Simulation summary

1. a-InGaZnO4 model prepared by cooling at 3 K/ps, In atom (neighbours O at 2.17, 2.17, 2.20, 2.20 and 2.20 Å; H at 1.94 Å; nearest metal Zn at 2.99 Å; 1.94 Å from the defect) at an O vacancy holding one H (charge 0; as H on metal; the missing O was bonded to 2 In and 1 Ga; nearest metals Ga at 1.7 Å, In at 2.0 Å, In at 2.4 Å, Ga at 3.3 Å and Zn at 3.4 Å): HSE06 on r2SCAN geometries (remark: a learned potential made the glass; it may ionize in a larger cell; this form is never the stable one in HSE06) Ns↑ − Ns↓ in the atom's PAW sphere 0.018 electrons, spin-up minus spin-down p occupancy of the atom's PAW sphere 0.016 electrons, spin-up minus spin-down d occupation in the atom's PAW sphere 0.004 electrons